Computed values

Formula	Symmetry	System	Functional	Remark	Result
ordered PtI0.75Br2.25	P1, No. 1	-	r2SCANh	doubtful: it includes the strain energy of another functional's geometry	mixing energy relative to PtI3 and PtBr3 in the C2/c structure -10.78 meV/atom
HfTi4C2N3	R3m, No. 160	S-on-C substitution (next to 6 Ti), 1 out of 8	hybrid DFT (HSE06)	-	substitutional energy 0.67 eV
Zr2TiGeO8	Cmmm, No. 65	-	DFT (r2SCAN)	-	computed energy gap 2.10 eV
(100) CaAuIn surface	Pnma, No. 62	film 14.6 angstroms in thickness	DFT (r2SCAN)	-	average DOS within approximately ±0.2 eV of the Fermi level 0.466 states/eV per atom
selenium dioxide	Pmc21, No. 26	Ga-on-Se substitution (site 2 of 2), 1 out of 8	HSE06+D3(BJ)	doubtful	computed largest eigenvalue gap in the neighborhood of the Fermi level 3.181 eV
(110) Ba8AuIn2 surface	C2/m, No. 12	film 11.2 angstroms in thickness	PET-MAD-S 1.6 (machine-learned potential)	-	surface formation energy 0.46 J/m2
(11-20) KZnSb surface	P-6m2, No. 187	film 4.5 angstroms in thickness	GW (G₀W₀@r2SCAN)	-	computed energy gap 2.70 eV
La3FeAu	C2/m, No. 12	-	DFT (r2SCAN)	-	shortest interatomic distance 2.392 Å
U2RuC2	I4/mmm, No. 139	O-on-C substitution, 1 out of 10	DFT (LDA)	-	average DOS within approximately ±0.4 eV of the Fermi level 1.631 states/eV per atom; spin polarization near the Fermi level 12.21 %; total magnetization of the cell 2.929 μ_B; maximum local spin moment 0.345 μ_B
Sn8Ge7Si	P3m1	-	optB88-vdW	doubtful	average DOS within approximately ±0.4 eV of the Fermi level 0.160 states/eV per atom
SnClI	Pnma, No. 62	neutral Sn-on-Cl antisite defect, periodic cell with 24 atoms	DFT (LDA)	-	computed largest eigenvalue gap in the neighborhood of the Fermi level 0.794 eV; computed energy gap between occupied and unoccupied states 0.000 eV
chalcopyrite copper indium sulfide	-	Ca-on-Cu substitution, 1 out of 8	r2SCAN+D3(BJ)-ATM	-	substitutional energy -1.77 eV
PtAuAg2	R-3m, No. 166	-	EAM (force field)	without LO-TO splitting	highest phonon wavenumber at q = 0 (without LO–TO splitting) 167 cm-1
SrS	-	(001) film, about 15 Å thick	BLYP	-	electron affinity (EA) 1.78 eV
(100) Au6CuIn2 surface	P42/mnm, No. 136	film 8.8 angstroms in thickness	PET-OMat-S (machine-learned potential)	-	surface formation energy 0.62 J/m2
Y3NiIn3Sn2	P-62m	(10-10) surface, 13.0 Å film	DFT (r2SCAN)	-	vacuum work function 3.53 eV
Mg2Si	Pnma	Pb substituting for Mg (12-fold site), 1 in 16	DFT (LDA)	-	average DOS within approximately ±0.4 eV of the Fermi level 0.243 states/eV per atom
Co2Ag3Cu3	R-3m, No. 166	Ni-on-Cu substitution (next to 6 Co and 6 Cu), 16.7% Ni doping	DFT-PBEsol	-	unit-cell parameter a 2.661 Å; cell length c 51.68 Å; average of the 12 shortest interatomic distances from the doping site 2.548 Å; change in average atomic volume -0.578 %
(100) Sr2Ir2Sn surface	C2/c, No. 15	film 9.9 angstroms in thickness	DFT (r2SCAN)	-	surface formation energy 1.33 J/m2
Ti6Pb2O	P-3m1, No. 164	-	DFT (LDA)	-	average DOS within approximately ±0.4 eV of the Fermi level 1.098 states/eV per atom
MgLa2CoC	P4/mmm	-	AM05	-	average DOS within approximately ±0.4 eV of the Fermi level 0.699 states/eV per atom
LaSbO2Te	I4mm, No. 107	-	DFT-PBEsol	-	cell volume per atom 19.5 A^3/atom
Li2PdBr6	P-31m	sheet, 1 layer	HSE06+BSE	-	binding energy of the first direct exciton 1.877 eV; energy of the lowest optically active exciton 1.299 eV
MgNi4O8	R-3m, No. 166	-	DFT-PBEsol	not the ground state; doubtful: the moment doesn't fit the electron count, so bands are partly filled on this k-mesh	maximum local spin moment 1.467 μ_B
PdAl	P213, No. 198	W-on-Pd substitution, 1 out of 16	r2SCAN+SOC	-	average DOS within approximately ±0.4 eV of the Fermi level 0.321 states/eV per atom
Ca2Rh3NiGa4	P-4m2, No. 115	neutral Rh-on-Ga antisite defect (site 3 of 3), relative to the pure elements, supercell of 30 atoms	hybrid DFT (HSE06)	doubtful: it includes the strain energy of another functional's geometry	formation energy 2.16 eV
Pd2GeO6	C2/m, No. 12	atomically thin sheet, 2 layers thick	r2SCAN+D3(BJ)-ATM	-	energy of cleavage 0.30 J/m2
Zr4AlC3	P63/mmc, No. 194	neutral C monovacancy (site 1 of 2), relative to the pure elements, supercell of 48 atoms	DFT (LDA)	doubtful: it includes the strain energy of another functional's geometry	formation energy 1.77 eV
(001) MgV5Ru6 surface	Immm, No. 71	film 12.6 angstroms in thickness	DFT-PBEsol	-	average DOS within approximately ±0.2 eV of the Fermi level 0.913 states/eV per atom
(010) ordered Sn0.25Si0.25Ge0.5 surface	Pmc21, No. 26	slab thickness 7.1 Å, H-passivated	hybrid DFT (HSE06)	-	VBM depth below vacuum 4.66 eV
ordered Mg0.5Cd0.5Se0.5Te0.5	Cc, No. 9	-	DFT-PBEsol	-	hole eff. mass (directional harmonic avg.) 0.304 m0; G_VRH 13.78 GPa; modulus of elasticity (Hill average) 37.39 GPa; Voigt-Reuss-Hill Poisson ratio ν_VRH 0.357; isotropic aggregate VP 3.623 km s⁻¹
(11-20) ordered CdS0.4Se0.6 surface	R3m, No. 160	film 4.2 angstroms in thickness	DFT (r2SCAN)	-	electron affinity (EA) 3.71 eV